{"compound": "tetragonal ordered Ru3ZnSi1.5Ge0.5", "space_group": "No. 107", "method": "DFT-PBEsol", "volume per atom [Å3/atom]": 12.8}
{"compound": "InGaAlBSb4", "space_group": "I-4", "method": "rev-vdW-DF2", "formation enthalpy [eV/atom]": 0.08}
{"compound": "orthorhombic ordered Rb0.5Li0.5Br", "space_group": "No. 71", "system": "uniaxial strain ε = -0.75% along [100]", "method": "DD-r²SCANH", "theoretical band gap [eV]": 7.31}
{"compound": "orthorhombic ordered Mg0.5Cd0.25Hg0.25S0.25Se0.75", "space_group": "No. 38", "method": "DFT-HSE06", "volume per atom [Å3/atom]": 26.8}
{"compound": "tetragonal TaIr4Al5", "space_group": "No. 123", "method": "DFT-r2SCAN", "formation enthalpy [eV/atom]": -0.89}
{"compound": "CaGeO3 perovskite", "space_group": "Pnma", "system": "+1% uniaxial strain along [001]", "method": "DFT (LDA)", "theoretical minimum direct band gap [eV]": 2.223}
{"compound": "tetragonal ordered NaBeAs0.75P0.25", "space_group": "No. 107", "method": "DFT-PBEsol", "formation enthalpy [eV/atom]": -0.40}
{"compound": "PdAgC2", "space_group": "P63/mmc", "method": "DFT (LDA)", "formation enthalpy [eV/atom]": 1.70}
{"compound": "tetragonal Cu2VS4", "space_group": "No. 111", "system": "+2.4% isotropic strain within the (001) plane", "method": "r²SCAN+D3(BJ)", "out-of-plane strain normal to (001) [%]": -2.403}
{"compound": "trigonal TiPt2S2Se4", "space_group": "No. 156", "system": "at 1 GPa", "method": "HSE06+D3(BJ)", "N(E) within ~0.2 eV of E_F [states/eV per atom]": 0.130}
{"compound": "hexagonal MnCoGe", "experiment": "saturation moment per atom 0.92 μB (Ni2In type)", "method": "HISS", "total magnetic moment per atom [μB per atom]": 1.59}
{"compound": "rhombohedral ordered MgMnS1.5Se0.5", "space_group": "No. 160", "method": "DFT-PBEsol", "remark": "not the ground state", "total magnetic moment per atom [μB per atom]": 1.25}
{"compound": "trigonal Mo2RhAl9", "space_group": "No. 149", "method": "AM05", "N(E) within ~0.4 eV of E_F [states/eV per atom]": 0.351}
{"compound": "Ba6ZrSe8", "space_group": "Fm-3m", "method": "DFT-r2SCAN", "crystal density [g/cm3]": 4.631, "mean distance to the closest neighbouring atom [angstrom]": 3.030, "cell length a [angstrom]": 13.04, "average nearest-neighbor distance at the 6-coordinate Ba site [angstrom]": 3.286}
{"compound": "ZrNbN2", "space_group": "Pmmn", "method": "rSCAN", "N(E) within ~0.2 eV of E_F [states/eV per atom]": 0.401}
{"compound": "cubic Co2AlSi", "space_group": "No. 225", "system": "+0.8% isotropic strain within the (110) plane", "method": "DFT (LDA)", "total magnetic moment per atom [μB per atom]": 0.23}
{"compound": "Co7Ag", "space_group": "Fm-3m", "method": "EAM (force field)", "volume per atom [Å3/atom]": 12.1}
{"compound": "rhombohedral ordered In0.5Al0.5P0.25Sb0.75", "space_group": "No. 160", "system": "same cell size and shape as In2Ga2PSb3", "method": "DFT-r2SCAN", "remark": "doubtful: the gap is so narrow that the bands may be crossed or inverted", "theoretical minimum direct band gap [eV]": 0.075}
{"compound": "monoclinic HgMoO4", "space_group": "No. 15", "method": "DFT-PBEsol", "lowest zone-center optical phonon frequency (negative if imaginary) [cm⁻¹]": 60.97, "average ε_∞": 5.491, "polarization-averaged long-wavelength refractive index": 2.343}
{"compound": "trigonal Sn3S5Te", "space_group": "No. 156", "method": "optB88-vdW", "formation enthalpy [eV/atom]": -0.38}
{"compound": "RuPd2NiGe2", "space_group": "P-4m2", "system": "+1% uniaxial strain along [001]", "method": "r²SCAN+rVV10", "volume per atom [Å3/atom]": 14.2}
{"compound": "cubic AuCu4Sb", "space_group": "No. 216", "method": "DFT-r2SCAN", "formation enthalpy [eV/atom]": 0.08}
{"compound": "Nb5Fe", "space_group": "P4/mmm", "system": "-0.8% biaxial strain in the (001) plane", "method": "DFT-HSE06", "volume per atom [Å3/atom]": 17.0}
{"compound": "triclinic Hg2AsI2", "space_group": "No. 2", "system": "at 6 GPa", "method": "rVV10", "remark": "without LO-TO splitting", "highest Γ-point phonon frequency [cm⁻¹]": 243}